Computed values

Compound  Symmetry  Case  Functional  Remark  Result  measured
Ga2ZnTi5(100) surface  I4/mmm  slab thickness = 7.9 Å  MACE-MPA-0 (machine-learned potential)  -  surface energy γ 1.61 J/m²  -
ZnNa2SiSe4(100) surface  I-4  slab thickness = 13.3 Å  HSE06  -  ionization potential 6.36 eV  -
Ni2Pt4TiZr5  Pm  -  PBEsol  -  average bond length from Ti to its 11 closest atoms 2.887 angstrom; average bond length from Zr to its 11 closest atoms 2.988 angstrom  -
Ni4ZrHf  F-43m  -  TM  -  mean density of states in a window of roughly ±0.4 eV centred on EF 0.895 states/eV per atom  -
Ti6C2NO3  C2/m  neutral O vacancy (site 2 of 2), 36-atom cell, from the pure elements  MACE-MPA-0 (machine-learned potential)  -  defect formation enthalpy ΔHf 5.15 eV  -
Ti2As  Pnma  Sn_{As} defect, 1-in-8 replacement  LDA  doubtful: it includes the strain energy of another functional's geometry  substitution energy E_sub 2.34 eV  -
PdHf2Ge2  P4/mbm  -  PET-MAD-S 1.6 (machine-learned potential)  -  lowest zone-center optical phonon frequency (negative if imaginary) -41.22 cm^-1  -
Cr4Ta4Ti3Hf  P2/m  -  SevenNet-0 (machine-learned potential)  -  enthalpy of formation 0.01 eV/atom  -
Cu2Sr3BaSi4O14  Cm  -  HSE06  -  calculated energy gap 3.66 eV  -
AgSrBaB2S6  Cm  -  TM  -  mean density of states in a window of roughly ±0.4 eV centred on EF 0.141 states/eV per atom  -
VCsI3(10-10) surface  P63/mmc  slab thickness = 20.7 Å  HSE06  not the ground state  calculated energy gap 3.39 eV  -
Gd2S3-type Sc2O3(100) surface  Pnma  slab thickness = 11.2 Å  PBEsol  -  calculated direct band gap 2.606 eV  bulk Sc2O3 (Ia-3): band gap = 5.9 eV (single crystal)
Sn4OF6(001) surface  P212121  slab thickness = 8.0 Å  HSE06  -  calculated direct band gap 4.772 eV  -
Ni3VSe4  P-43m  -  HSE06  -  mean density of states in a window of roughly ±0.4 eV centred on EF 0.729 states/eV per atom  -
Cu3Ba4O6Se  Im-3m  neutral O_{i} defect, simulation box of 28 atoms  HSE06  -  mean density of states in a window of roughly ±0.4 eV centred on EF 0.127 states/eV per atom  -
CoSnMgF6  P312  -  r2SCAN  -  net spin moment 0.33 μB per atom  -
Ni4MnSc  F-43m  Li_{Ni} defect, 1-in-16 replacement  PBEsol+DMFT  -  largest paramagnetic-state d-shell local moment at long times 3.776 Bohr magnetons; highest instantaneous on-site magnetic moment of the d electrons 3.882 Bohr magnetons  -
K3Sb2(110) surface  C2/c  slab thickness = 6.4 Å  vdW-DF-cx  -  electron affinity (EA) 0.98 eV  -
Hg3BeS4  P-43m  -  PET-OMAD-S (machine-learned potential)  -  average volume per atom 21.9 Å3/atom  -
Al2In3P4Sb  Cm  neutral V_{In} defect (site 3 of 3), simulation box of 30 atoms  PBEsol  doubtful  calculated maximum gap around the Fermi energy 0.341 eV  -
KNaSmTaO5  P4/nmm  -  HSE06  doubtful: the cells may be in different spin or electronic states, so their differences needn't come from the stated change  calculated maximum gap around the Fermi energy 2.702 eV; calculated HOMO-LUMO energy gap ΔEHL 0.101 eV  -
Li4OBr2(100) surface  I4/mmm  slab thickness = 9.7 Å  PET-OMat-S (machine-learned potential)  -  surface energy γ 0.34 J/m²  -
NbHfPb2O6  I4mm  neutral V_{O} defect (site 2 of 3), simulation box of 30 atoms  PBEsol  -  mean density of states in a window of roughly ±0.4 eV centred on EF 0.341 states/eV per atom  -
Mo2S3Se  Pmc21  isolated sheet, 1-layer slab  rVV10  -  cleavage energy 0.46 J/m²  -